DFT results

## ordered SnTe0.75Se0.25 (Pm-3m)
HSE03 results
remark: doubtful: it includes the strain energy of another functional's geometry
energy relative to the composition-weighted average of SnTe and SnSe in their Fm-3m forms: 16.29 meV/atom

## Ni7Si4 (P-6m2)
LAK results
remark: doubtful: the average over energy may be far from the value at the Fermi level itself, and can even change the other way
DOS near E_F (about ±0.4 eV): 0.486 states/eV per atom

## Ti6CN5 (Cmmm), neutral B interstitial (B_i), 24 atoms per supercell
r2SCAN results
DOS near E_F (about ±0.4 eV): 0.380 states/eV per atom

## ordered Sb2S1.5Se1.5 (Pmn2_1), 2D sheet, 2-layer slab
LDA results
electron affinity χ: 4.63 eV

## ThCu2 (P6/mmm), (10-11) surface, 10.1 Å film
r2SCAN results
surface formation energy: 1.27 J/m²

## Cu2TlSe2(101) (I4/mmm), film 3.7 angstroms in thickness
r2SCAN results
remark: doubtful: it includes the strain energy of another functional's geometry
surface formation energy: 0.35 J/m²

## ordered ZrPtSi1.5Ge0.5 (Pm)
MACE-MPA-0 (machine-learned potential) results
bulk elastic modulus: 105 GPa

## SrAgSeF (P4/nmm), As substitutional on Se (As_Se), x_As = 12.5%
PBE results
remark: doubtful
total magnetic moment per cell: 0.333 μ_B
largest single-site spin moment (m_max): 0.079 μ_B